First-principles data

With r2SCAN, we obtain for β-W-type Nb3In (at a pressure of 6 GPa) an a of 5.248 angstrom, a theoretical density of 9.043 g cm⁻³ and a mean NN distance of 2.701 angstrom. In experiments on Nb3In (A15, Pm-3n), a = 5.303 Å (high-pressure synthesised).